Q: What does ωB97M-V//ωB97X-D3(BJ) give for the gas-phase ion-pair formation e⁻ + SiI(OMe)3 → Si(OMe)3⁺ + I⁻ + e⁻ (remark: not checked against measurements)?
A: The thermochemical threshold energy at 0 K is 6.65 eV.

Q: What does PBE0-D3(BJ)//ωB97X-D3(BJ) give for gas-phase dissociative attachment (e + AgCl(C2H4) → Cl + Ag(C2H4)⁻, anion made up of weakly associated fragments) (remark: not checked against measurements)?
A: The thermochemical threshold energy at 0 K is 3.02 eV.

Task: estimate the PBE0-D3(BJ)//ωB97X-D3(BJ) result for the gas-phase dissociative ionization e⁻ + WF6(NHMe2) → WF6⁺ + HNMe2 + 2 e⁻ (remark: not checked against measurements).
Answer: thermochemical threshold energy at 0 K 14.32 eV

Task: estimate the r2SCAN-D4//ωB97X-D3(BJ) result for the gas-phase ion-pair formation e⁻ + InCl2(OPh) → InCl2⁻ + OPh⁺ + e⁻ (remark: not checked against measurements).
Answer: thermochemical threshold energy at 0 K 7.59 eV

Task: estimate the r2SCAN-D4//ωB97X-D3(BJ) result for the gas-phase dissociative ionization e⁻ + SnCl4(py) → SnCl4⁺ + pyridine + 2 e⁻ (py: pyridine) (remark: not checked against measurements).
Answer: thermochemical threshold energy at 0 K 11.71 eV

Q: What does CCSD(T)//ωB97X-D3(BJ) give for the fragmentation of an isolated MgCl(NCO) molecule into MgCl⁻ and NCO upon electron attachment (remark: not checked against measurements)?
A: The thermochemical threshold energy at 0 K is 3.20 eV.

Task: estimate the B2GP-PLYP-D3(BJ)//ωB97X-D3(BJ) result for the fragmentation of an isolated Co(SiCl3)(CO) molecule into Co(SiCl3)⁻ and CO upon electron attachment (remark: not checked against measurements; a ground state's spin is unsure).
Answer: thermochemical threshold energy at 0 K -0.03 eV

Task: estimate the B2GP-PLYP-D3(BJ)//ωB97X-D3(BJ) result for the gas-phase ion-pair formation e⁻ + i-C4H10 → tBu⁺ + H⁻ + e⁻ (parent molecule: isobutane) (remark: not checked against measurements).
Answer: thermochemical threshold energy at 0 K 10.18 eV

Task: estimate the CCSD(T)//ωB97X-D3(BJ) result for the gas-phase dissociative ionization e⁻ + ScCl2(OEt) → ScCl(OEt) + Cl⁺ + 2 e⁻ (remark: not checked against measurements).
Answer: thermochemical threshold energy at 0 K 18.22 eV

Task: estimate the ωB97M-V//ωB97X-D3(BJ) result for the gas-phase ion-pair formation e⁻ + MoCl4(NCMe)2 → MoCl4(NCMe)⁻ + MeCN⁺ + e⁻ (NCMe: acetonitrile) (remark: not checked against measurements).
Answer: thermochemical threshold energy at 0 K 9.79 eV

Q: What does B2GP-PLYP-D3(BJ)//ωB97X-D3(BJ) give for the gas-phase dissociative electron attachment e⁻ + TiCl(NMe2)2 → Ti(NMe2)2 + Cl⁻ (remark: not checked against measurements)?
A: The thermochemical threshold energy at 0 K is 1.67 eV.

Task: estimate the r2SCAN-D4//ωB97X-D3(BJ) result for the gas-phase dissociative ionization e⁻ + VO(OiPr)2 → VO(OiPr)⁺ + OiPr + 2 e⁻ (remark: not checked against measurements).
Answer: thermochemical threshold energy at 0 K 11.83 eV